Computed values

A free-standing 2D crystal of iridium oxide (biaxial in-plane strain ε = +0.5%) was studied in r2SCAN (remark: without LO-TO splitting), where its highest optical phonon frequency at Γ equals 555 cm-1.

Within PBEsol, ordered Hf0.75Ti0.25C [P4/mmm, No. 123] is found to have a lowest Γ-point phonon frequency excluding acoustic modes (imaginary reported as negative) of 111.6 cm-1.

Within vdW-DF-C09, NiAs-type molybdenum mononitride [P6_3/mmc, No. 194] (remark: doubtful) is found to have a mean magnitude of the group velocity on the Fermi surface of 3.563 10⁵ m/s.

InAlP2 [P3m1] was studied in PBEsol, where its average volume per atom equals 22.8 Å3/atom.